{"compound": "wurtzite AlN", "space_group": "P6_3mc", "system": "Ge_Al–Li_Al complex, charge +1, spin 1, about C1 symmetry, nucleus: Al with 4 N at 1.86 to 1.89 Å, 1.89 Å from the atom with the most spin", "method": "PBEsol on HSE06 geometries", "remark": "the ground state is unsure; the sign means little, as η is near 1", "²⁷Al CQ [MHz]": 3.18}
{"compound": "α-Al2O3", "space_group": "R-3c", "system": "F_O–Y_Al complex, charge 0, spin 1/2, about C1 symmetry, nucleus: Al with 6 O at 1.77 to 2.00 Å, 3.6 Å from the atom with the most spin", "method": "r2SCAN on HSE06 geometries", "remark": "this charge is never the stable one", "²⁷Al CQ [MHz]": -7.59, "Voronoi spin population of the atom [electrons]": 0.006}